formula, case, functional, remark, result
(101) face of α-cristobalite (SiO2) bearing 4.9 single silanols (≡Si–OH) per square nanometre, "reaction Al-O-H* + InMe3 → Al-O-InMe2* + CH4 (next cycle's ligand exchange; following O-H* + AlMe3 → O-AlMe2* + CH4 and then O-AlMe2* + H2O → O-AlMe(OH)* + CH4 and then O-AlMe(OH)* + H2O → O-Al(OH)2* + CH4; the grafted Al is bonded to one O and one OH of the surface), computational cell spanning 1.63 nm^2", transition-state theory on HSE06-D3(BJ)//r2SCAN+rVV10, r2SCAN+rVV10 missed its lab check on barriers; the reference surface relaxed to a lower form; the starting fragment isn't quite the equation's, log10(kf/s⁻¹) at 100 °C starting from the adsorbed pre-reaction complex 8.0; log10(kf/s⁻¹) at 200 °C starting from the adsorbed pre-reaction complex 9.0; log10(kf/s⁻¹) at 300 °C starting from the adsorbed pre-reaction complex 9.7; log10(kf/s⁻¹) at 400 °C starting from the adsorbed pre-reaction complex 10.2
baddeleyite-type HfO2, "La_Hf–Nb_Hf, charge -1, spin 1/2, about C1 symmetry, nucleus: Hf with 7 O at 2.05 to 2.23 Å, 3.38 Å from the atom with the most spin", DD-PBE0 on HSE06 geometries, -, local spin population from Voronoi analysis 0.006 electrons